Calculated properties

bare Si(001)-2×1 surface, reaction PH3(g) → PH2* + H* (dissociative adsorption) at neighbouring atoms of two dimers in one row (bare Si and bare Si), lateral cell area of 2.36 nm² / r²SCAN+rVV10 (remark: the path was followed in a higher electronic state) / zero-point vibrational energy (ZPVE) correction to the reaction energy of the product relative to the separated reactants: 0.06 eV